First-principles data

crystal	space group	method	calculated minimum direct band gap [eV]
SnGe8Si3	P3m1	HSEsol	0.173